We ran r2SCAN+U on the (110) surface of BaSrNiWO6 (space group F-43m) and found that its ionisation energy is 5.94 eV.
We ran the study of doping limits (r2SCAN, against HSE06's band edges) on calcium magnesium nitride (space group #164) and found that its depth of the n-type pinning level below the bottom of the conduction band is 0.33 eV, its lowest Fermi level attainable by p-type doping, referenced to the VBM is 0.20 eV and its larger of the n-type and p-type doping limits is 0.33 eV.
When Tl₂Y₅Te₂ (space group #64) is calculated with r2SCAN+rVV10, the volume per atom is 28.3 A^3/atom.
When the (001) AlTa₃ surface (space group #63) is calculated with r2SCAN+rVV10, the vacuum work function is 4.98 eV.